Computed values

Q: What does r²SCAN give for Sr4MgSi2N6 in No. 70 (at 600 kelvin)?
A: The ω at 50% κ_ph accumulation (100 nm grains) is 127 1/cm and the ω at 90% κ_ph accumulation (100 nm grains) is 388 1/cm.

Q: What does r2SCAN+U give for BaCoTeO6 in C2 (at 600 K)?
A: The ω at 50% κ_ph accumulation (100 nm grains) is 69 1/cm and the ω at 90% κ_ph accumulation (100 nm grains) is 259 1/cm.

Task: estimate the r2SCAN+U result for InCrO3 in No. 148 (at 600 kelvin).
Answer: ω at 50% κ_ph accumulation (100 nm grains) 88 1/cm and ω at 90% κ_ph accumulation (100 nm grains) 251 1/cm

Q: What does r2SCAN+rVV10 give for Se2S in No. 4 (at 300 kelvin)?
A: The ω at 50% κ_ph accumulation (100 nm grains) is 49 1/cm and the ω at 90% κ_ph accumulation (100 nm grains) is 103 1/cm.

Task: estimate the r2SCAN+rVV10 result for Ba4ZrSe6 in No. 167 (at 600 kelvin).
Answer: ω at 50% κ_ph accumulation (100 nm grains) 40 1/cm and ω at 90% κ_ph accumulation (100 nm grains) 122 1/cm

Task: estimate the r²SCAN result for AlVMoO7 in No. 62 (at 300 kelvin).
Answer: ω at 50% κ_ph accumulation (100 nm grains) 94 1/cm and ω at 90% κ_ph accumulation (100 nm grains) 367 1/cm

Q: What does r2SCAN+U give for Ni2VO3(PO4) in Cm (at 300 K)?
A: The ω at 50% κ_ph accumulation (100 nm grains) is 80 1/cm and the ω at 90% κ_ph accumulation (100 nm grains) is 224 1/cm.

Q: What does r²SCAN give for Y2O2Se in No. 164 (at 600 kelvin)?
A: The ω at 50% κ_ph accumulation (100 nm grains) is 105 1/cm and the ω at 90% κ_ph accumulation (100 nm grains) is 168 1/cm.